{"compound": "scheelite-type SrZnF4", "system": "neutral missing Sr atom (v(Sr)), under strontium-rich conditions", "method": "r2SCAN", "energy of formation [eV]": 14.1}
{"compound": "NbSeCl3", "space_group": "P2/c", "system": "Br on Cl's site, site 4g at 0.36 0.29 0.07, in the growth that favours it most", "method": "r2SCAN+rVV10 with HSE06 band edges", "formation energy at the VBM for charge state 0 [eV]": 0.41}
{"compound": "CeMg", "space_group": "P4/mmm", "system": "(211) surface plane, outermost layer CeMg, subsurface CeMg", "method": "r2SCAN", "displacement of surface magnesium atoms away from the middle of the slab [angstrom]": -0.11, "displacement of surface cerium atoms away from the middle of the slab [angstrom]": -0.14}
{"compound": "SmCoGa5", "space_group": "P4/mmm", "system": "(100) surface plane, outermost layer SmCoGa2, subsurface 3 Ga and, on the other side, outermost layer 3 Ga, subsurface SmCoGa2", "method": "r2SCAN", "average surface energy of the two slab faces [J/m^2]": 1.28, "average of the principal surface stresses (mean of both faces, tension positive) [N/m]": 1.5}
{"compound": "NaPr(SeO4)2", "space_group": "P-1", "system": "Zr at the Pr position (Zr(Pr))", "method": "HSE06", "remark": "4f levels left out", "(-1/+1) thermodynamic transition level above the valence band edge [eV]": 3.38, "(-1/+1) thermodynamic transition level below the conduction band edge [eV]": 2.40}
{"compound": "chalcopyrite CuInSe2", "system": "Mg at the In position (Mg(In)), at the defect's most favorable μ limit", "method": "r2SCAN with HSE06 band edges", "formation energy at the VBM for charge state 0 [eV]": 0.67, "formation energy at the VBM for charge state -1 [eV]": 0.70}
{"compound": "quartz (SiO2)", "space_group": "P3_221", "system": "B at the Si position complexed with Al at the Si position (B(Si)–Al(Si))", "method": "PBE0", "(-2/-1) thermodynamic transition level above the valence band edge [eV]": 4.03}
{"compound": "Hf2.5Y2.5Ge4", "space_group": "Pnma", "system": "random alloy", "method": "r2SCAN", "cell volume per atom [Å^3/atom]": 21}
{"compound": "Ca2BiF", "space_group": "P2_1/c", "system": "O at the F position (O(F))", "method": "r2SCAN+rVV10 with HSE06 band edges", "remark": "further charges may be stable", "number of unpaired electrons per defect of charge 0": 1, "number of unpaired electrons per defect of charge -1": 0.00}
{"compound": "Ru2TiSi", "space_group": "Fm-3m", "system": "(110) surface plane, outermost layer Ru2TiSi, subsurface Ru2TiSi", "method": "r2SCAN", "scalar surface stress ½ Tr f (positive if tensile) [N/m]": 3.5}
{"compound": "Ag2Sc2HfS6", "space_group": "P-31m", "system": "missing S atom (v(S))", "method": "r2SCAN with HSE06 band edges", "remark": "further charges may be stable; The perfect crystal gains by a distortion that a defect or a carrier set off in another calculation, so it is probably unstable at 0 K, and these numbers are for the undistorted form", "(0/+2) thermodynamic transition level above the valence band edge [eV]": 0.89, "(0/+2) thermodynamic transition level below the conduction band edge [eV]": 0.97}
{"compound": "Na2PtSe2", "space_group": "Cmc2_1", "system": "F at the Se position (F(Se)), Wyckoff site 4a, x = 0, y = 0.05, z = 0.26", "method": "r2SCAN with HSE06 band edges", "(0/+1) thermodynamic transition level above the valence band edge [eV]": 0.70, "(0/+1) thermodynamic transition level below the conduction band edge [eV]": 1.12, "(-1/0) thermodynamic transition level above the valence band edge [eV]": 0.78, "(-1/0) thermodynamic transition level below the conduction band edge [eV]": 1.04}
{"compound": "Ti2O(PO4)2", "space_group": "P-1", "system": "Nd at the Ti position (Nd(Ti)), Wyckoff site 2i, x = 0.28, y = 0.77, z = 0.15", "method": "HSE06", "remark": "further charges may be stable; 4f levels left out", "(0/+1) thermodynamic transition level above the valence band edge [eV]": 0.61, "(0/+1) thermodynamic transition level below the conduction band edge [eV]": 4.18, "(-1/0) thermodynamic transition level above the valence band edge [eV]": 0.81, "(-1/0) thermodynamic transition level below the conduction band edge [eV]": 3.99}
{"compound": "GaCrTaO6", "space_group": "P4_2nm", "system": "(100) surface plane, outermost layer 3 O, subsurface GaCrTa, from the bulk band edges", "method": "HSE06", "valence band maximum below the vacuum level [eV]": 7.5}
{"compound": "K2TiO3", "space_group": "Cmcm", "system": "H at an interstitial site (H(i))", "method": "HSE06", "(-1/+1) thermodynamic transition level above the valence band edge [eV]": 3.88, "(-1/+1) thermodynamic transition level below the conduction band edge [eV]": 1.31}
{"compound": "β-ZnP2", "space_group": "P2_1/c", "system": "Si at the P position (Si(P)), Wyckoff position 4e (0.08, 0.74, 0.89), at the chemical potential limit most favorable to the defect", "method": "r2SCAN with HSE06 band edges", "ΔHf (EF = E_VBM + Eg/2) [eV]": 1.28}